Computed values

| compound | system | theory | remark | E$_{TS}$ − E$_{IS}$ without zero-point energy [eV] |
|---|---|---|---|---|
| N penetration into Ti$_{5}$Si$_{3}$(0001) (Si/Ti termination) | 10.4 N/nm² (5/cell), weakest-bound adatom, surface → subsurface (≤ 2.15 Å deep), most stable site of each, rest on the surface | r2SCAN+rVV10 on rescaled rev-vdW-DF2 geometries | not checked against measurements; the slab may have a lower magnetic state; metastable, as a structure with one of the layer's atoms under the surface lies lower; the highest saddle may be that of a move along the surface; not the effective barrier, as the route passes a lower minimum that would trap the atom | 0.02 |
| inward diffusion of F at the Si-terminated NiSi2(111) surface | the most weakly bound atom of an adsorbed layer of 9.8 F atoms/nm² (5 per cell), with the others left on the surface, from its most stable site up to 2.58 Å deep to that 2.58 to 5.16 Å deep | BEEF-vdW on rescaled rev-vdW-DF2 geometries | not checked against measurements; a whole plane shifted sideways, so it may depend on the slab's size; not the effective barrier, as the route passes a lower minimum that would trap the atom | 1.81 |
| inward F transport at the C54-TiSi$_{2}$(131) surface terminated by both Si and Ti | axes a < b < c, the most weakly bound atom of an adsorbed layer of 5.4 F atoms/nm² (4 per cell), with the others left on the surface, from its most stable site up to 2.15 Å deep to that 2.15 to 4.3 Å deep | BEEF-vdW on rescaled rev-vdW-DF2 geometries | not checked against measurements; the saddle leads to a state with a displaced host atom; not the effective barrier, as the route passes a lower minimum that would trap the atom | 1.92 |
| outward migration of chlorine at the Co/Si-terminated (100) surface of CoSi | 1.3 Cl/nm², subsurface (2.15–4.3 Å) → surface, most stable sites | r2SCAN+rVV10 on rescaled rev-vdW-DF2 geometries | not checked against measurements; the slab may have a lower magnetic state; metastable, as a structure with a displaced host atom lies over 1 eV lower; a lower route may have been missed; the saddle leads to a state with a displaced host atom; not the effective barrier, as the route passes a lower minimum that would trap the atom | 0.12 |
| outward migration of oxygen at the Al/Ir-terminated (110) surface of IrAl | weakest-bound O_ads of 5 per cell (9.8 atoms nm⁻²), starting 2.15–4.3 Å below the surface and ending in the first 2.15 Å below it, both at minimum-energy sites, coadsorbates staying on the surface | RPBE on rescaled rev-vdW-DF2 geometries | not checked against measurements; a whole plane shifted sideways, so it may depend on the slab's size; metastable, as a structure with a displaced host atom lies lower; a lower minimum on the inner side makes the barrier from there higher; the saddle leads to a state with a displaced host atom; not the effective barrier, as the route passes a lower minimum that would trap the atom | 0.65 |
| outward hopping of P at the Si termination of Mo$_{3}$Si(110) | 1.5 phosphorus atoms per square nanometer, reaching the best surface site from the best buried site no deeper than 2.15 Å | r2SCAN+rVV10 on rescaled rev-vdW-DF2 geometries | not checked against measurements; a host atom moved far off its site; metastable, as a structure with a displaced host atom lies lower; the saddle leads to a state with a displaced host atom; not the effective barrier, as the route passes a lower minimum that would trap the atom | 0.19 |
| boron ingress at the stepped (10$\bar{1}$5) face of ruthenium | 1.0 B atoms/nm², from the lowest-energy site within 2.15 Å below the surface to the lowest-energy site at a depth of 2.15–4.3 Å | rev-vdW-DF2 | not checked against measurements; not the effective barrier, as the route passes a lower minimum that would trap the atom | 2.36 |
| near-surface Cl out-diffusion in Mo(111) | 1.9 Cl/nm², subsurface (2.15–4.3 Å) → surface, most stable sites | BEEF-vdW on rescaled rev-vdW-DF2 geometries | not checked against measurements; the saddle leads to a state with a displaced host atom; not the effective barrier, as the route passes a lower minimum that would trap the atom | 0.36 |